{"compound": "ScMnBr5", "space_group": "C2/c", "method": "PBEsol", "energy of formation [eV per atom]": -1.36}
{"compound": "VNbMoMn", "space_group": "P42/mmc, no. 131", "method": "r2SCAN", "remark": "doubtful: a missing or small moment may come from starting with too little spin, or none", "energy of formation [eV per atom]": 0.01}
{"compound": "Pb2SnSSe2", "space_group": "Imm2, no. 44", "method": "r2SCAN-L", "remark": "doubtful: it includes the strain energy of another functional's geometry", "energy of formation [eV per atom]": -0.59}
{"compound": "Sr2BiTaO6", "space_group": "Fm-3m, no. 225", "method": "r2SCAN", "energy of formation [eV per atom]": -2.68}
{"compound": "Zr4TaGe3", "space_group": "I4/mcm, no. 140", "method": "r2SCAN", "energy of formation [eV per atom]": -0.79}
{"compound": "L12 PdCu3", "space_group": "Pm-3m", "method": "optB86b-vdW", "energy of formation [eV per atom]": -0.10}
{"compound": "Ti4CN3", "space_group": "Cmmm, no. 65", "method": "PBEsol", "energy of formation [eV per atom]": -1.73}
{"compound": "HfTiSn4Al6", "space_group": "I-42m", "method": "r2SCAN", "energy of formation [eV per atom]": -0.13}
{"compound": "MoRu3", "space_group": "Pmm2, no. 25", "method": "MACE-MPA-0 (machine-learned potential)", "energy of formation [eV per atom]": -0.02}
{"compound": "MgPd4Au4", "space_group": "I4/mmm", "method": "AM05", "remark": "doubtful: it includes the strain energy of another functional's geometry", "energy of formation [eV per atom]": -0.26}
{"compound": "C18H10Cl2As2", "space_group": "P21/c, no. 14", "method": "LDA", "remark": "doubtful: it includes the strain energy of another functional's geometry", "energy of formation [eV per atom]": 0.16}
{"compound": "ZrAu4", "space_group": "I4/m", "method": "r2SCAN+SOC", "remark": "doubtful: it includes the strain energy of another functional's geometry", "energy of formation [eV per atom]": -0.47}
{"compound": "BaYFe4O7", "space_group": "I-4, no. 82", "method": "PBEsol", "energy of formation [eV per atom]": -1.86}
{"compound": "Cd3Hg2ZnTe6", "space_group": "P3m1, no. 156", "method": "LDA", "energy of formation [eV per atom]": -0.27}
{"compound": "RuNi3Al4", "space_group": "P4/mmm, no. 123", "method": "rVV10", "energy of formation [eV per atom]": -0.68}
{"compound": "ZnGa2GeO6", "space_group": "P-6m2, no. 187", "method": "LDA", "energy of formation [eV per atom]": -1.75}
{"compound": "O1-nickel dioxide", "space_group": "P-3m1, no. 164", "system": "C2/m before relaxation", "method": "LDA", "energy of formation [eV per atom]": -0.98}
{"compound": "MoPd", "space_group": "Pmma, no. 51", "method": "r2SCAN", "energy of formation [eV per atom]": 0.01}
{"compound": "LiNbCoAl", "space_group": "P-43m, no. 215", "method": "PET-OMat-S (machine-learned potential)", "energy of formation [eV per atom]": -0.17}
{"compound": "NbW2S5Se", "space_group": "P3m1, no. 156", "method": "MACE-MPA-0 (machine-learned potential)", "remark": "doubtful: it includes the strain energy of another functional's geometry", "energy of formation [eV per atom]": -0.63}
{"compound": "AgCuAlInTe4", "space_group": "I-4", "method": "MACE-MPA-0 (machine-learned potential)", "energy of formation [eV per atom]": -0.34}
{"compound": "ZrRuFeAl", "space_group": "F-43m, no. 216", "method": "RPA@PBEsol", "remark": "doubtful: it includes the strain energy of another functional's geometry", "energy of formation [eV per atom]": -0.46}
{"compound": "Cd2Pb3S3Se2", "space_group": "Imm2, no. 44", "method": "PET-OMAD-S (machine-learned potential)", "energy of formation [eV per atom]": -0.39}
{"compound": "ordered Mg0.5Zn0.5ZrP2O8", "space_group": "C2/m, no. 12", "method": "PBEsol", "energy of formation [eV per atom]": -2.58}